First-principles data

formula; symmetry; case; theory; result
(51-2)-oriented monoclinic GaMgAgSe3 surface; Cm; -; r2SCAN+rVV10; E_surf 0.5 J m-2
(310)-oriented cubic In4YLi3 surface; Im-3m; -; r2SCAN+rVV10; E_surf 0.9 J m-2
kochkarite (PbBi4Te7); P-3m1; -; r2SCAN+rVV10; highest principal lattice thermal conductivity (LTC) at 300 K from an r2SCAN phonon BTE calculation 1.54 W/mK
orthorhombic GaRh3Zr3; Cmcm; -; anisotropic Eliashberg theory in r2SCAN; anisotropic Migdal–Eliashberg critical temperature T_c calculated with r²SCAN 2.1 K
tetragonal GaAgIr2; P4/mmm; -; r²SCAN; mean atomic volume 15 A^3/atom
orthorhombic GaAg2Sr; Pnma; -; r²SCAN; "crystal density 6.86 g/cm3; energy relative to competing phases 49 meV atom⁻¹; crystal binding energy relative to isolated atoms 2.90 eV per atom; DOS at the Fermi level 0.32 per eV per atom"
tetragonal BiGa2Sb; I-42d; wavelength: 633, thickness: 10; PBEsol; "integrated solar absorptance A_sol of an optically flat surface 52 %; visible light transmittance of a film 10 nm thick 32 %; hyperbolic window width ΔE 0.00 eV; variation of reflectance R with polarisation at 633 nm 2 points; CIELAB a* − b* 9.0"
FePt8; P-1; -; r²SCAN; theoretical energy band gap 0.0 eV